DFT results

Formula	Space group	Case	Theory	Remark	Result
GaAlB3N5	R3m, #160	+0.75% biaxial strain in the (0001) plane	r2SCAN	-	a-axis length 2.828 Å; unit cell dimension c 34.46 Å; density 4.158 g/cm3; ⟨d_NN⟩ 1.624 Å; minimum distance from Al to its nearest neighbors 1.792 Å; distance from aluminum to the furthest atom in its first coordination sphere 1.875 Å
Y2Se2Te	P-3m1, #164	-	PBEsol	-	enthalpy of formation -1.7 eV/atom
Rb2LiZrOF5	I4mm, #107	-	PBEsol	doubtful	electron band mass 7.17 mₑ
PdV2O6	P-1, #2	on the lattice of CuV2O6	TPSSh	-	computed min. direct gap 1.865 eV
InGa2Al3Sb6	P3m1, #156	+2% biaxial strain in the (11-20) plane	r2SCAN	without LO-TO splitting	maximum zone-center phonon frequency (no LO-TO splitting) 316 cm^-1
NaBHfO4	I-4, #82	-	r2SCAN	-	wavenumber of the lowest-lying optical phonon at the Brillouin zone centre (negative if imaginary) 124.5 cm^-1
Nb2CrMn	Fm-3m	-	PBEsol	-	K_0 231 GPa
ordered Ge0.7Si0.3	R3m, #160	+0.8% biaxial strain in the (11-20) plane	r2SCAN	without LO-TO splitting	maximum zone-center phonon frequency (no LO-TO splitting) 464 cm^-1